Calculations on the gas-phase abstraction Ru(dmbd)(CO)3 + O → Ru(CH3C(CH2)C(CH2)CH2)(CO)3 + OH (dmbd: 2,3-dimethylbutadiene) with ωB97X-D3(BJ) yield a Hirshfeld charge on the Ru in the first product of 0.29 e, a O-H distance (new bond in the second product) of 0.98 Å, a O-H Mayer bond order (new bond in the second product) of 0.99 and a Hirshfeld charge on the O in the second product of -0.17 e.